DFT results

CsPaP₂O₈ (P3̄, trigonal)
functional: r2SCAN shifted to the HSE06 gap
static refractive index n(0): 1.64
high-frequency dielectric constant: 2.67
index of refraction at 589 nm: 1.66
Δn(λ → ∞): 0.018
Δn(589 nm): 0.018
constringence: 38

CeNa₂As₂ (P3̄m1, trigonal)
functional: r2SCAN+rVV10 shifted to the HSE06 gap
calculated absorption onset energy minus bandgap: 0.46 eV
direct absorption onset at α = 10 μm⁻¹: 1.70 eV
α_dir(589 nm): 22 per μm
ideal solar cell efficiency for a 0.5 μm thick absorber with direct absorption only: 19.8 %

Rb2SmHoSe4 (P2/m)
functional: r2SCAN+rVV10
nearest-neighbour Ho–Se distance: 2.87 Å
nearest-neighbour Sm–Se distance: 2.92 Å
nearest-neighbour Rb–Se distance: 3.39 Å

In₆Rh₅La₇Ge₃ (P6̄, hexagonal)
functional: r2SCAN
La 5d partial density of states at the Fermi level per eV per La atom: 0.68
La 4f partial density of states at the Fermi level per eV per La atom: 0.091
Rh 4d partial density of states at the Fermi level per eV per Rh atom: 0.67
In 5s partial density of states at the Fermi level per eV per In atom: 0.027
In 5p partial density of states at the Fermi level per eV per In atom: 0.61
Ge 4s partial density of states at the Fermi level per eV per Ge atom: 0.039

C₂₆H₂₂Cu₃N₈O₁₀ (P1̄, triclinic)
functional: r2SCAN+rVV10
N 2p electron count per atom (filled states): 3.3
occupied N 2p band center relative to the valence band maximum: -5.80 eV
H 1s electron count per atom (filled states): 0.6
occupied H 1s band center relative to the valence band maximum: -7.11 eV

RuMg₂RaH₈ (P4₂/mmc, tetragonal)
functional: r2SCAN shifted to the HSE06 gap
refractive index at 589 nm (E ⊥ c): 2.05
refractive index for 589 nm light polarised parallel to the c-axis: 2.12

Ti4PdZn3 (Pmma)
functional: r2SCAN
Vzz(Pd): 2.92 ×10²¹ V/m²
electric field gradient asymmetry η at the palladium nucleus: 0.87
magnitude of e²qQ/h at the Pd site: 46.6 MHz
maximum palladium nuclear quadrupole resonance (NQR) frequency: 12.6 MHz

Ba4AgF10 (R-3m)
functional: r2SCAN
calculated energy band gap: 0.16 eV

Pt₂V₃Ti₃ (Pmm2, orthorhombic)
functional: r2SCAN
density of electronic states at εF: 0.54 per eV per atom

PtPdSi (Pnma, orthorhombic)
functional: r2SCAN
calculated SOC-corrected band gap: 0.00 eV

AgCu₃Ca₂P₄ (P4̄m2, tetragonal)
functional: r2SCAN
wavelength of the reflectance dip: 580 nm
R at the reflectance dip: 31 %

InTiSe2 (R3m)
functional: r2SCAN
nearest-neighbour Ti–Se distance: 2.56 Å
nearest-neighbour In–Se distance: 3.36 Å

CoFe₄ (Fmmm, orthorhombic)
functional: r2SCAN
⟨q_Bader⟩(Fe): 0.03 e
⟨q_Bader⟩(Co): -0.13 e

CsMg2Zn2P3 (Pmmm)
functional: r2SCAN
magnitude of e²qQ/h at the Mg site: 6.36 MHz
maximum magnesium nuclear quadrupole resonance (NQR) frequency: 1.81 MHz
Vzz(Zn): -8.56 ×10²¹ V/m²
electric field gradient asymmetry η at the zinc nucleus: 0.21
magnitude of e²qQ/h at the Zn site: 25.3 MHz
maximum zinc nuclear quadrupole resonance (NQR) frequency: 7.51 MHz

RuBi₂LiO₆ (P2₁/c, monoclinic)
functional: HSE06
calculated energy band gap: 1.50 eV

Ce5Si3 (P63/mcm)
functional: r2SCAN
μ0M: 0.42 T
degree of spin polarisation at the Fermi energy: 77 %

VK₃O₂S₂ (P2₁/c, monoclinic)
functional: r2SCAN+SOC
spin-orbit-induced spin splitting in the valence band: 0.00 meV
linear spin-splitting coefficient for holes: 0.00 eV Å
spin splitting of the conduction band: 0.00 meV
conduction-band spin-splitting coefficient α: 0.00 eV Å

RhLaSb₂ (P4/nmm, tetragonal)
functional: r2SCAN+rVV10
CIELAB lightness L*: 74
a*: 4
CIELAB b*: 1
C* (CIELAB color): 4

CdC₄O₄·2H₂O (P2₁/c, monoclinic)
functional: r2SCAN+rVV10 shifted to the HSE06 gap
static refractive index n(0): 1.82
high-frequency dielectric constant: 3.31
index of refraction at 589 nm: 1.88
Δn(λ → ∞): 0.415
Δn(589 nm): 0.473
constringence: 19

InYSi (Cmcm, orthorhombic)
functional: r2SCAN
Y 4d partial density of states at the Fermi level per eV per Y atom: 0.62
In 5s partial density of states at the Fermi level per eV per In atom: 0.084
In 5p partial density of states at the Fermi level per eV per In atom: 0.38
Si 3p partial density of states at the Fermi level per eV per Si atom: 0.17

SrIr2Ga2B (P4/mmm)
functional: r2SCAN
CIELAB lightness L*: 70
a*: 6
CIELAB b*: 0.00
C* (CIELAB color): 6

LaMgRh2Ga2 (P-3m1)
functional: r2SCAN
plasma energy ħω_p: 3.82 eV
r.m.s. Fermi speed: 5.33 ×10⁵ m/s
resistivity–mean free path product (ρλ): 19.3 ×10⁻¹⁶ Ω m²
minimum plasma energy ħω_p: 2.50 eV
ωp,max: 4.33 eV
electrical resistivity times electron mean free path (ρ·λ) for transport along the best axis: 15.8 ×10⁻¹⁶ Ω m²

EuFr₃F₆ (R3̄m, rhombohedral)
functional: r2SCAN
enthalpy of formation: -3.29 eV atom⁻¹

Pt₂NiW (Pmmm, orthorhombic)
functional: r2SCAN
real permittivity ε′ at 633 nm: -0.41
imaginary dielectric function ε2(633 nm): 36